First-principles data

According to SevenNet-0 (machine-learned potential), trigonal Si₂GeSn (P3m1) (+2% equibiaxial strain in (0001), other strain components zero) has a lowest optical-branch frequency at the BZ center (negative for an imaginary mode) of 62.98 cm^-1.